1. the aqueous cleavage of the In-O bond of In(OH)2(H2O)-OSn(OH)3 (a cluster model of an oxide of In, Ga, Zn or Sn, such as IGZO or ITO) by water, 3 further explicit waters, in pure water, hydrolysis: LC-ωPBE-D3(BJ)/SMD//B3LYP-D4 (remark: this method missed its lab check; includes the metal's uptake of water; the metal may hold too few waters; forms with a further bridge, which can be much lower, were left out) Gibbs energy of the reactant complex relative to the separated reactants (25 °C) -91.2 kJ/mol, Gibbs energy of the transition state relative to the separated reactants (In-O breaks, 25 °C) -44.5 kJ/mol, Gibbs energy of the product complex relative to the separated reactants (25 °C) -68.7 kJ/mol
2. the aqueous cleavage of the Sc-N bond of Sc(OH)F(H2O)-NHSc(OH)2(H2O) (a cluster model of ScN) by acid hydrolysis with H3O⁺, 3 further explicit waters, etchant at 1 mol/L, hydrolysis: ωB97M-V/C-PCM//B3LYP-D4 (remark: this method missed its lab check; includes the metal's uptake of water; the metal may hold too few waters; forms with a further bridge, which can be much lower, were left out) Gibbs energy of the reactant complex relative to the separated reactants (25 °C) -161.0 kJ/mol, Gibbs energy of the transition state relative to the separated reactants (Sc-N breaks and H transfer, 25 °C) -101.4 kJ/mol, Gibbs energy of the product complex relative to the separated reactants (25 °C) -216.1 kJ/mol
3. Si–Si bond oxidation by H₂O₂ in the presence of HF in water (SiF₃-SiH₃ cluster model of Si), extra explicit H2O: 3, etchant: 1 M and preassociated, oxidation: multistep: LC-ωPBE-D3(BJ)/SMD//B3LYP-D4 (remark: this method missed its lab check) Gibbs energy of the reactant complex relative to the separated reactants (25 °C) 31.1 kJ/mol, Gibbs energy of the first transition state relative to the separated reactants (Si-O forms and 2 H transfers, 25 °C) 33.2 kJ/mol, Gibbs energy of the intermediate relative to the separated reactants (adduct, 25 °C) 33.5 kJ/mol, Gibbs energy of the second transition state relative to the separated reactants (2 Si-O bonds form, Si-Si breaks, O-O breaks and H transfer, 25 °C) 81.7 kJ/mol, Gibbs energy of the product complex relative to the separated reactants (25 °C) -540.7 kJ/mol
4. Si-C cleavage by HF(aq) in Si(OH)₃-CH₂SiH₃ (cluster model for SiC or SiCO), dissociative reaction path, 1 M etchant, 6 added explicit waters: ωB97M-V/C-PCM//B3LYP-D4 (remark: this method missed its lab check) Gibbs energy of the reactant complex relative to the separated reactants (25 °C) 19.6 kJ/mol, Gibbs energy of the first transition state relative to the separated reactants (H transfer, 25 °C) 157.7 kJ/mol, Gibbs energy of the first intermediate relative to the separated reactants (with the bond whole, 25 °C) 150.4 kJ/mol, Gibbs energy of the second transition state relative to the separated reactants (Si-C breaks and 2 H transfers, 25 °C) 166.4 kJ/mol, Gibbs energy of the second intermediate relative to the separated reactants (with the bond broken and nothing in its place, 25 °C) 134.2 kJ/mol, Gibbs energy of the product complex relative to the separated reactants (25 °C) -84.2 kJ/mol
5. aqueous oxidation of the Si-As bond of SiF3-AsH2 (a cluster model of arsenic-doped silicon) by peracetic acid, 3 additional explicit water molecules, 1 M etchant, stepwise oxidation: ωB97M-V/SMD//B3LYP-D4 (remark: this method missed its lab check) Gibbs energy of the reactant complex relative to the separated reactants (25 °C) 32.6 kJ/mol, Gibbs energy of the first transition state relative to the separated reactants (Si-O forms and H transfer, 25 °C) 41.3 kJ/mol, Gibbs energy of the intermediate relative to the separated reactants (adduct, 25 °C) 28.6 kJ/mol, Gibbs energy of the second transition state relative to the separated reactants (As-O forms, Si-As breaks, O-O breaks and H transfer, 25 °C) 68.6 kJ/mol, Gibbs energy of the product complex relative to the separated reactants (25 °C) -384.5 kJ/mol
6. HF₂⁻-induced splitting of Si(GeH₃)₃-OH (SiGe model cluster) at its Si–O bond under aqueous conditions, explicit solvation by 3 further H2O, 1 mol dm⁻³ etchant, by an associative mechanism: LC-ωPBE-D3(BJ)/SMD//B3LYP-D4 (remark: this method missed its lab check) Gibbs energy of the reactant complex relative to the separated reactants (25 °C) 23.0 kJ/mol, Gibbs energy of the first transition state relative to the separated reactants (Si-F forms and 2 H transfers, 25 °C) 52.4 kJ/mol, Gibbs energy of the intermediate relative to the separated reactants (adduct, 25 °C) 45.4 kJ/mol, Gibbs energy of the product complex relative to the separated reactants (25 °C) 13.1 kJ/mol
7. aqueous cleavage of the Si-H bond of SiH2(NH2)-H (a cluster model of hydrogen-rich nitride or polysilazane) by HF, explicit solvation by 3 further H2O, 1 mol dm⁻³ etchant, by an associative mechanism: r²SCAN-D4/SMD//B3LYP-D4 (remark: this method missed its lab check) Gibbs energy of the reactant complex relative to the separated reactants (25 °C) 6.4 kJ/mol, Gibbs energy of the first transition state relative to the separated reactants (Si-F forms, 25 °C) 21.5 kJ/mol, Gibbs energy of the first intermediate relative to the separated reactants (adduct, 25 °C) -45.6 kJ/mol, Gibbs energy of the second transition state relative to the separated reactants (Si-O forms, 25 °C) 1.3 kJ/mol, Gibbs energy of the second intermediate relative to the separated reactants (adduct, 25 °C) -4.2 kJ/mol, Gibbs energy of the third transition state relative to the separated reactants (Si-H breaks and 3 H transfers, 25 °C) 33.1 kJ/mol
8. Si–Si bond-breaking reaction in H2O solution between the NH₂O⁻ anion and a corner Si(OH)-Si unit of the H-saturated Si10 cage representing a silicon (111) facet, explicit solvation by 3 further H2O, 1 mol dm⁻³ etchant, by an associative mechanism: ωB97M-V/C-PCM//B3LYP-D4 (remark: this method missed its lab check) Gibbs energy of the reactant complex relative to the separated reactants (25 °C) -32.0 kJ/mol, Gibbs energy of the first transition state relative to the separated reactants (Si-O forms and H transfer, 25 °C) 10.7 kJ/mol, Gibbs energy of the first intermediate relative to the separated reactants (adduct, 25 °C) -15.9 kJ/mol, Gibbs energy of the second intermediate relative to the separated reactants (with the bond broken and a new group on the center, 25 °C) -20.0 kJ/mol, Gibbs energy of the third transition state relative to the separated reactants (H transfer, 25 °C) 3.4 kJ/mol, Gibbs energy of the product complex relative to the separated reactants (25 °C) -85.1 kJ/mol